At the a hydrogen-like model (on r2SCAN's band mass) level, O-site F (F$_\text{O}$) in monoclinic gallium oxide (remark: a hydrogen-like estimate) shows a defect's donor level by HSE06, below the conduction-band bottom of 0.03 eV and a defect's deepest level by HSE06, from the nearer band edge of 0.03 eV.
According to r2SCAN+rVV10, CrTe$_{4}$Ti (C2/m, monoclinic) (remark: the magnetic order is undecided) has a largest atomic moment of 2.96 μB, a magnetisation of 0.19 T, a size of the spin polarisation at Fermi level of 34 % and a lead of parallel spins over the best other order of 2 meV per magnetic atom.
At the r²SCAN level, beta-lithium antimonide shows a shear modulus of 28 GPa and a Young's modulus of 66 GPa.
According to RPBE, MoTaW (Fmm2, orthorhombic) has an adsorption energy of H by RPBE of -0.80 eV, an adsorption energy of N by RPBE of -1.80 eV and an adsorption energy of H less that of N by RPBE of 0.993 eV.